Computed values

c-Si, substitutional nickel atom, charge +1, spin 1/2, about C3v symmetry, nucleus: Si with 1 Ni at 2.29 Å and 3 Si at 2.35 to 2.39 Å, 2.29 Å from the atom with the most spin, mean of 3 alike by DD-PBE0 on HSE06 geometries (remark: sensitive to the k-mesh) -> ∫(ρ↑ − ρ↓) dV over the atom's Voronoi cell 0.034 electrons